## clean Mo(110) surface, surface Mo atom (bonded to 10 Mo, and to O of the adsorbate; level with the adsorbate-free surface's top heavy atom) beside intact adsorbed MoO2Cl2, coverage 0.89 per nm²
PBEsol ΔSCF on r2SCAN+rVV10 geometries results
remark: its lab check passed, but had no case like this; partly dissociated, with a bond stretched by over 18%; at best metastable, as a reacted form is lower
Mo 3d5/2 core-level binding energy relative to EF (calibrated against one experimental peak): 227.91 eV
Mo 3d5/2 binding energy shift relative to the substrate peak: 0.01 eV